First-principles data

r²SCAN predicts that Se substituting for As (site 3 of 5) in In2Al4PAs5 (Cm) (1 in 15) has a calculated largest gap near EF of 1.662 eV and a calculated energy gap between occupied and unoccupied states of 0.000 eV.

MS0 predicts that SiGeC₄N₈ (P-43m) (remark: doubtful: the cell and its end members may not have kept one structure) has an alloy formation enthalpy from the Pn-3m parent compounds SiC₂N₄ and GeC₂N₄ of 0.758 meV atom⁻¹.

HSE06 predicts that the Cs₂RbMnO₄ (100) surface (Imm2) (t_film = 15.7 Å) has an E_vac − E_VBM of 4.40 eV.

HISS predicts that the TlCdBr₃ (001) surface (Pnma) (t_film = 22.8 Å) has a calculated lowest direct bandgap of 4.275 eV.

r²SCAN predicts that a Ni_Zn center in Y₄ZnSe₃ (Pm-3m) (substitution level 1/4) (remark: doubtful) has a substitutional energy of 0.61 eV.

PBEsol gives a Se_C center (4-fold site) in Al₈C₃N₄ (R-3m) (substitution level 1/12) a density of states N(E) averaged over approximately EF ± 0.4 eV of 0.058 states/eV per atom.

r²SCAN predicts that a neutral V_Te center in Rb₂PbTe₂ (Ibam) (cell size N_atoms = 30) has a mean outward NN displacement Δr around the defect of 0.187 Å and a maximum host-atom displacement of 0.832 Å.

r²SCAN gives a Cd_Cu center in La₃CuGeS₇ (P6₃) (substitution level 1/4) an a-axis lattice constant of 10.43 Å, a cell length c of 5.888 Å, a mean dopant-site bond length (CN = 3) of 2.468 Å and a per-atom volume change ΔV/V0 of 0.755 %.

r²SCAN gives a neutral Cr_S center (next to 2 Cr, 1 Ga and 1 Mn) in Mn₂Cr₃GaS₈ (R-3m) (cell size N_atoms = 28) a M_tot per cell of 1.998 Bohr magnetons and a highest spin moment of any atom of 4.236 Bohr magnetons.

HSE06 gives CaMgV₄O₁₀ (Amm2) a density of 3.306 g cm⁻³, an avg. NN distance rNN of 1.803 Å, an a-axis lattice constant of 11.14 Å, a cell length b of 3.687 Å, a cell length c of 10.47 Å and an average distance from Mg to its 6 nearest neighbors of 2.162 Å.

HSEsol gives ZrPd₄Al₃ (R-3m) a density of states N(E) averaged over approximately EF ± 0.2 eV of 0.475 states/eV per atom.

PET-OMat-S (machine-learned potential) gives the TiAu₄ (101) surface (I4/m) (t_film = 6.7 Å) a surface energy of 1.32 J m-2.

SevenNet-0+D3(BJ) (machine-learned potential) predicts that Li₄Ta₇Nb₅O₃₂ (P1) has a V/N of 11.6 A^3/atom.

HSE06 predicts that Na2H2Cl3F (Pm) has a V/N of 19.8 A^3/atom.

r²SCAN gives W substituting for Ga in rock-salt GaN (Fm-3m) (1 in 16) (remark: doubtful: differences from other cells or methods may come from unequal k-meshes, smearings or other settings) a highest spin moment of any atom of 1.607 Bohr magnetons.

r²SCAN predicts that the (10-10) surface of Pb2SnS2Se (P-3m1) (10.9 Å film) has a CBM depth below vacuum of 3.92 eV.

r2SCAN+D3(BJ) predicts that Br substituting for O (5-fold site) in BaAl2O4 (P6322) (4.17% Br) has a M_tot per cell of 1 Bohr magnetons and a highest spin moment of any atom of 0.033 Bohr magnetons.

PBEsol gives Sc₂Se (I4/mmm) a density of states N(E) averaged over approximately EF ± 0.4 eV of 0.816 states/eV per atom.

r²SCAN predicts that the (100) surface of Pt4Au (I4/m) (9.4 Å film) has a surface energy of 1.86 J m-2.

PBEsol gives Zn₄SeTe₃ (Cm) an a-axis lattice constant of 15.64 Å, a cell length b of 4.214 Å, a cell length c of 7.278 Å, a density of 5.657 g cm⁻³, an avg. NN distance rNN of 2.540 Å and a conventional-cell β of 117.7 °.

PBEsol gives MoFe₂Pt₃ (P4/mmm) a density of states N(E) averaged over approximately EF ± 0.4 eV of 0.776 states/eV per atom, a spin polarization around the Fermi energy of -21.39 % and a highest spin moment of any atom of 2.880 Bohr magnetons.

PBEsol predicts that the NiAuSn₂ (100) surface (Pmmn) (t_film = 7.7 Å) has a surface energy of 0.80 J m-2.

LDA gives a Sb_S center (site 2 of 3) in Mo₃VS₆Se₂ (P-6m2) (substitution level 1/18) a density of states N(E) averaged over approximately EF ± 0.4 eV of 0.338 states/eV per atom, a spin polarization around the Fermi energy of -1.69 %, a M_tot per cell of 2.051 Bohr magnetons and a highest spin moment of any atom of 0.629 Bohr magnetons.

PBEsol+DMFT gives ScFeGe (P4/nmm) a largest paramagnetic-state d-shell local moment at long times of 1.786 Bohr magnetons and a highest instantaneous on-site magnetic moment of the d electrons of 2.344 Bohr magnetons.

r²SCAN gives a neutral Ag vacancy in AgAu3Sn (C2/c) (30-atom cell) (remark: doubtful: this method may have relaxed the cell to another structure than the given one) a density of states N(E) averaged over approximately EF ± 0.4 eV of 0.292 states/eV per atom.

HSE06 predicts that the (100) surface of scheelite-type CsTcO4 (I41/a) (9.0 Å film) has a calculated lowest direct bandgap of 4.655 eV.

r²SCAN predicts that Pd₈SnPb₃ (Pm) (remark: doubtful: it includes the strain energy of another functional's geometry) has a heat of formation of -0.31 eV per atom.

HISS gives the ThCrS₃ (001) surface (Pnma) (t_film = 5.8 Å) (remark: not the ground state) a magnetic moment of 0.80 μB/atom.

PBEsol predicts that a neutral V_F center in HCuOF (P2₁/c) (32-atom supercell, elemental reference states) has a defect formation energy of 3.13 eV.

HSE06 predicts that MnAu₂Sn₆ (Immm) has a density of states N(E) averaged over approximately EF ± 0.2 eV of 0.355 states/eV per atom, a spin polarization around the Fermi energy of 2.95 % and a highest spin moment of any atom of 4.193 Bohr magnetons.

r²SCAN predicts that MgCd3HgO5 (Cm) has a calculated band gap of 0.00 eV.

PBEsol gives the V₃WCr (001) surface (C2/m) (t_film = 17.5 Å) a calculated band gap of 0.00 eV.